vdW-DF-cx gives Ca2ZrSnN4 [P2/m] a cell volume per atom of 13.1 Å^3/atom. r2SCAN meta-GGA predicts that Mg3STe2 [Imm2] has a cell volume per atom of 29.6 Å^3/atom.